DFT results

amorphous SiO2 surface with 1.4 free OH/nm², etch step (*O)2SiF2 + HCl(g) → (*O)SiClF2 + *OH (HCl breaking the Si-O back bond; once the site has reacted with 1 HF), at the Si atom initially bonded to two F (1.58, 1.58 Å) and two O (1.59, 1.61 Å), 1.59 Å bond cleaved, 1.45 nm² surface cell
functional: HSE06-D3(BJ)//r2SCAN+rVV10
remark: not checked against measurements; one patch of a glass that a learned potential made; one site of one small amorphous model; the surface is metastable, as it has a lower form
energy of adsorption before reaction (negative = favourable): -0.38 eV
energy of the product state with respect to the non-interacting reactants: 0.20 eV
ΔE_r for the best of the sites examined (separated reactants to product): -0.39 eV

Si(110), with one H on each top Si atom, etch step (*Si)(*SiH)SiI2 + I(g) → (*SiH)SiI3 + *Si• (I• breaking the Si-Si back bond; once the site has reacted with 1 HI), 1.25 nm² cell
functional: HSE06-D3(BJ)//r2SCAN+rVV10
remark: not checked against measurements; without the halogen atom's spin-orbit coupling
adsorption energy of the reactant in the initial state, negative when bound: -0.62 eV
reaction energy ΔE_r from the isolated reactants to the product: -2.26 eV